Compound, System, Theory, Remark, Result
H-terminated Si(100)-(2×1) (one H per dimer atom), "O atom (in O3Ru; bonded to Ru, and to Si of the surface) of reacted RuO4 (split into O2Ru (on Si) and 2 × O (on Si)), coverage 0.85 per nm²", PBEsol ΔSCF on r2SCAN+rVV10 geometries, not checked against measurements; other products may be lower, O 1s CLS vs. Ru-bonded O in gas-phase RuO4 -4.73 eV
amorphous Al2O3 with 7.2×10¹⁴ OH/cm², "reaction O-H* + SiH3(nBu) → O-SiH2(nBu)* + H2 (SiH3(nBu) = butylsilane), 1.11 nm² cell", optB88-vdW//r2SCAN+rVV10, r2SCAN+rVV10 missed its lab check on barriers; a higher saddle may lie on the way; includes a surface proton's move; one patch of a glass that a learned potential made; the slab has a lower form, transition-state energy relative to the adsorbed state 1.02 eV
gaseous SnH3(OH)⁻, "doublet, anion of: trihydrido(hydroxo)tin", ωB97X-D3(BJ), the ion is at best metastable, maximum Hirshfeld spin population on a single terminal H atom bonded to the central Sn 0.18; Hirshfeld spin population of the OH ligand 0.22
"threefold-coordinated Si with back bonds to one Ge, one O and one Si near the interface of HfO2/SiO2 on Si-strained Si0.75Ge0.25(001)", "0.6 Å into the Si0.75Ge0.25 from interface 1, the upper (001) face of Si0.75Ge0.25 against SiO2, total charge 0, reaction: Si-F + H2O → Si-OH + HF", RPBE + transition-state theory with a kT/h prefactor, "one path at one site in one model; more than one step, with one saddle converged; not checked against measurements", "decadic logarithm of the forward rate constant in 1/s, corrected for zero-point energy, at 125 °C -27.6; decadic logarithm of the forward rate constant in 1/s, corrected for zero-point energy, at 400 °C -10.8; zero-point-corrected log10 of the reverse reaction rate in s⁻¹ at 125 °C -4.9; zero-point-corrected log10 of the reverse reaction rate in s⁻¹ at 400 °C 2.6"
CHC* + O* → C2* + OH* step on the (0001) surface of Ru, -, harmonic transition-state theory on r2SCAN+rVV10//rev-vdW-DF2, the same calculation in rev-vdW-DF2 missed its lab check on barriers, "log10(kf/s⁻¹) at 200 °C, per site at unit coverages -9.7; log10(kf/s⁻¹) at 300 °C, per site at unit coverages -5.6; log10(kf/s⁻¹) at 400 °C, per site at unit coverages -2.7; log10 of the reverse rate constant in s⁻¹ at 300 °C, per site at unit coverages 4.6"
elementary step *HI → *H + *I on the Al-terminated (001) surface of θ-phase CuAl2, -, rev-vdW-DF2, -, stretched I-H bond length in the TS geometry (bond breaking) 1.79 Å; magnitude of the TS imaginary frequency with the slab atoms held fixed 65 cm-1; net atomic Bader charges summed over the adsorbate in the transition state -0.30 e; ZPVE correction to the forward barrier height -0.07 eV
beta-silicon nitride, "carbon atom occupying a silicon lattice site paired with the oxygen interstitial (C_Si–O_i), charge -2, atom: O with 1 C at 1.23 Å, part of the defect", r2SCAN ΔSCF, such values missed their lab check, O 1s BE shift referenced to the oxygen-on-nitrogen defect with charge +1 -4.10 eV; initial-state contribution to the O 1s core-level shift relative to substitutional O on the N site in charge state +1 -4.03 eV; final-state screening term in ΔEB(O 1s) relative to O_N(q = +1) -0.07 eV
Al-substituted polar orthorhombic Hf0.5Zr0.5O2 with Al on 6.25% of cation sites and 1.56% of the O sites vacant to compensate it, "(111) film at 0% biaxial strain, one quasi-random Hf15Zr15Al2O63 cell, uniform polarization reversal through the tetragonal structure", LDA, not checked against measurements; the tetragonal structure is distorted, "transition-state energy for polarization switching, relative to the initial polar state 50.2 meV per formula unit; energy of the switched state relative to the initial state, with the dopant sites unchanged 37.7 meV per formula unit; ½ΔP on switching, c-axis component 47.0 μC cm⁻²"